Within r2SCAN+rVV10 on rescaled PBEsol geometries, the [-111]-oriented step edge on the (211) face of W in No. 229 (unreconstructed, one layer high, from the vicinal (734) surface with terraces 15.6 Å wide) (remark: rough, as it depends on the slab's thickness; such dipoles came out smaller than the few measured ones) is found to have a step dipole moment per period (positive if it lowers the work function) of -0.023 D.